Computed values

* one Ir atom on a free-standing pristine SnS2 monolayer with the octahedral 1T structure, transition-state structure for through-plane migration across the sheet: r2SCAN+rVV10 distance from the sheet's mid-plane 0.22 Å, q_Bader(Ir) -0.33 e, site-projected moment of Ir (Hirshfeld scheme) 0.38 μB, total spin moment M_tot 1 μB, r_min(Ir–S) 2.12 Å, r_min(Ir–Sn) 2.46 Å
* one Cu atom on suspended single-layer 1H-WS2 containing one W vacancy, transition-state structure for through-plane migration across the sheet: r2SCAN+rVV10 distance from the sheet's mid-plane 0.00 Å, q_Bader(Cu) 0.62 e, site-projected moment of Cu (Hirshfeld scheme) 0.07 μB, total spin moment M_tot 1 μB, r_min(Cu–S) 2.32 Å, r_min(Cu–W) 2.96 Å
* single Pd adatom on free-standing pristine graphene, transition-state structure for through-plane migration across the sheet: r2SCAN+rVV10 distance from the sheet's mid-plane 0.74 Å, q_Bader(Pd) 0.44 e, site-projected moment of Pd (Hirshfeld scheme) 0.02 μB, total spin moment M_tot 0 μB, r_min(Pd–C) 1.90 Å, deformation energy, E_def, of the 2D sheet 13.75 eV
* one Na atom on a free-standing 1H-MoSe2 monolayer with an Se tetravacancy, two adjacent sites vacant in both the top and bottom faces, transition-state structure for through-plane migration across the sheet: r2SCAN+rVV10 distance from the sheet's mid-plane 0.00 Å, q_Bader(Na) 0.79 e, site-projected moment of Na (Hirshfeld scheme) 0.05 μB, total spin moment M_tot 1 μB, r_min(Na–Mo) 2.51 Å, r_min(Na–Se) 2.91 Å
* In adatom on free-standing DV-graphene with 4 rim C atoms exchanged for O, transition-state structure for through-plane migration across the sheet: r2SCAN+rVV10 distance from the sheet's mid-plane 0.06 Å, q_Bader(In) 1.26 e, site-projected moment of In (Hirshfeld scheme) 0.46 μB, total spin moment M_tot 1 μB, r_min(In–C) 2.14 Å, r_min(In–O) 2.15 Å
* one scandium atom on free-standing monolayer 1H-MoSe2 with a vacancy of one molybdenum and all its six selenium neighbours, transition-state structure for through-plane migration across the sheet: r2SCAN+rVV10 distance from the sheet's mid-plane 0.03 Å, q_Bader(Sc) 1.59 e, site-projected moment of Sc (Hirshfeld scheme) 0.22 μB, total spin moment M_tot 3 μB, r_min(Sc–Se) 2.91 Å, r_min(Sc–Mo) 2.93 Å
* lone Li atom on a substrate-free pristine 1H-MoTe2 single layer, transition-state structure for through-plane migration across the sheet: r2SCAN+rVV10 distance from the sheet's mid-plane 1.15 Å, q_Bader(Li) 0.80 e, site-projected moment of Li (Hirshfeld scheme) 0.02 μB, total spin moment M_tot 1 μB, r_min(Li–Te) 2.33 Å, r_min(Li–Mo) 2.52 Å
* one Mo atom adsorbed on 2% biaxially tensile-strained free-standing pristine monolayer h-BN, transition-state structure for through-plane migration across the sheet: r2SCAN+rVV10 distance from the sheet's mid-plane 0.64 Å, q_Bader(Mo) 1.02 e, site-projected moment of Mo (Hirshfeld scheme) 0.07 μB, total spin moment M_tot 0 μB, r_min(Mo–N) 1.94 Å, r_min(Mo–B) 1.98 Å
* lone Bi atom on free-standing trigonal-prismatic (1H) monolayer MoS2 with two O replacing the stacked S pair of one column, transition-state structure for through-plane migration across the sheet: r2SCAN+rVV10 distance from the sheet's mid-plane 0.39 Å, q_Bader(Bi) 0.70 e, site-projected moment of Bi (Hirshfeld scheme) 0.03 μB, total spin moment M_tot 1 μB, r_min(Bi–S) 2.44 Å, r_min(Bi–Mo) 2.53 Å
* one Co atom on free-standing graphene with a Stone-Wales defect, at the site where it adsorbs: r2SCAN+rVV10 (remark: this method missed its lab check) distance from the sheet's mid-plane 1.49 Å
* one Ga atom on free-standing monolayer 1H-MoS2 with two neighbouring empty S columns, at the transition state for passing through: r2SCAN+rVV10 distance from the sheet's mid-plane 0.00 Å, q_Bader(Ga) 0.40 e, site-projected moment of Ga (Hirshfeld scheme) 0.09 μB, total spin moment M_tot 1 μB, r_min(Ga–Mo) 2.32 Å, deformation energy, E_def, of the 2D sheet 1.58 eV
* one Ti atom on free-standing graphene with a single C vacancy, at 4% biaxial tension, at the transition state for passing through: r2SCAN+rVV10 (remark: the saddle is unconfirmed) distance from the sheet's mid-plane 0.00 Å, q_Bader(Ti) 1.78 e, site-projected moment of Ti (Hirshfeld scheme) 0.00 μB, total spin moment M_tot 0 μB, r_min(Ti–C) 1.84 Å, deformation energy, E_def, of the 2D sheet 1.12 eV